Calculated properties

NaSr4CuNi4Ga2Te4O24 (space group P-1) / r2SCAN+U / formation energy per atom: -1.83 eV per atom
Ni5RuPt4 intermetallic (space group Cmmm) / r2SCAN meta-GGA / formation energy per atom: -0.06 eV per atom